bare ruthenium(0001) versus amorphous SiO2, OH coverage 4.1 nm⁻², initial uptake of MoOF4 with no inhibitor, partial pressure of the precursor: 10 Pa by transition-state theory on rev-vdW-DF2//r²SCAN+rVV10 (no better than guessing on published processes) (remark: this method missed its lab check on sticking probabilities; first steps on ideal surfaces, not a film's selectivity; one patch of a glass that a learned potential made; the slab has a lower form; this approach missed its lab check on selectivity; uptake on Ru(0001) may be too high) => log10 of the relative uptake rate on Ru(0001) versus SiO2 at 250 °C 0.7